In3AlP2Sb2 (space group R3m, rhombohedral), neutral indium monovacancy (VIn) (next to 1 P and 3 Sb), 32-atom cell, from the pure elements by PET-OMat-S+D3(BJ) (machine-learned potential) → formation energy 1.0 eV
Mn2ZnTe3 (space group P-3m1, trigonal), neutral zinc monovacancy (VZn), 24-atom cell, from the pure elements by SevenNet-l3i5 (machine-learned potential) → formation energy -0.2 eV